Simulation summary

With r2SCAN+rVV10, we obtain for the reaction O-H* + HfCp(NMe2)3 → O-Hf(C5H5)(NMe2)2* + HNMe2 (HfCp(NMe2)3 = (cyclopentadienyl)tris(dimethylamido)hafnium) at a full inhibitor layer of ethanol (bound by EtOH + OH* → C2H5O* + H2O; 5.9 per nm²) on amorphous HfO$_2$ with 6.7 OH/nm² (1.19 nm² cell) (remark: a surface atom is drawn up, over an unknown barrier; an unconfirmed saddle; one patch of a glass that a learned potential made) a reacting H-N distance at the transition state of 1.14 Å, a reacting Hf-O distance at the transition state of 3.02 Å, a reacting O-H distance at the transition state of 1.42 Å and a reacting Hf-N distance at the transition state of 2.25 Å.